Computed values

crystal & symmetry & theory & result \\
\hline
ordered Mg₀.₇₅Zn₀.₂₅S & P4/mmm & r²SCAN & formation energy -1.42 eV/atom \\
Cs2LaBiSe4 & P2/m & HSE06 & calculated band gap 2.26 eV \\